Simulation summary

SrZnH$_{4}$ [I4$_{1}$/a, tetragonal] by HSE06 -> theoretical band gap 3.60 eV
LaPd$_{3}$S$_{4}$ [Pm$\bar{3}$n, cubic] by r²SCAN+rVV10 -> volume 19.1 Å³/atom
Ba4Ta3O8N2 [I4/mmm] by r2SCAN -> volume 15.0 Å³/atom
(10$\bar{1}$0)-oriented WC-type ZrSe surface [P$\bar{6}$m2, hexagonal] by r2SCAN -> surface energy 1.49 J/m2
(10$\bar{1}$0)-oriented Zr$_{5}$CuSb$_{3}$ surface [P6$_{3}$/mcm, hexagonal] by r2SCAN -> surface energy 1.24 J/m2
(101)-oriented TaReO$_{6}$ surface [C2, monoclinic] by r²SCAN+rVV10 (remark: may be polar) -> surface energy 1.23 J/m2
lithium hexafluoroplumbate [P$\bar{3}$1m, trigonal] by r²SCAN+rVV10 -> density-of-states mass of the electrons 0.95 mₑ, electron mass in the lightest direction 0.96 mₑ, electron mass in the heaviest direction 1.03 mₑ, electrons' distance to the next band at their edge 5.00 eV, density-of-states mass of the holes 21.82 mₑ, hole mass in the lightest direction 3.44 mₑ
Cu$_{2}$SiSe$_{3}$ [Cc, monoclinic] by HSE06 -> theoretical band gap 1.05 eV
B in Si(001) at +4% strain under Sb at Δμ = −0.45 eV by r2SCAN -> clearing potential -1.15 eV, distance to a phase boundary 0.62 eV, segregation energy -0.0337 eV
BiICl2 [P21/m] by vdW-DF3-opt2 -> volume 29.1 Å³/atom
Cs$_{3}$ScICl$_{5}$ [C2/c, monoclinic] by r²SCAN+rVV10 -> magnetic moment 0.00 μB/atom
(010)-oriented Ni$_{6}$Sn$_{2}$GeSi surface [Pmm2, orthorhombic] by RPBE -> adsorption energy of Cl by RPBE -0.91 eV, adsorption energy of OH by RPBE 0.04 eV, adsorption energy of Cl less that of OH by RPBE -0.95 eV
lithium sulfate [I$\bar{4}$2d, tetragonal] by LDA -> density 2.61 g/cm³ [experiment: Li2SO4 (monoclinic, P21/c): density 2.221 g/cm³ (298 K)]
Ir$_{4}$Cd$_{2}$B$_{3}$ [Pmm2, orthorhombic] by r²SCAN+rVV10 -> formation energy -0.22 eV/atom
Pr$_{3}$Pd$_{6}$Ga$_{2}$ [Fmm2, orthorhombic] by r2SCAN (remark: 4f moments left out) -> magnetic moment 0.00 μB/atom
CuKrAt [P4/nmm] by r2SCAN -> electronic permittivity by r2SCAN 3.80